Crystal, System, Functional, Working capacity [mmol/g]
SiO2 in the Theta-1 (TON) structure at 310 K under 1 bar, "20% Xe, balance Kr, regeneration at 0.02 bar", VASP (rev-vdW-DF2), 0.346
CAN-type AlPO4 at 380 K and 8 bar, "5% Cl2 in N2, emptied to 0.02 bar", VASP (PBE-D3), 0.616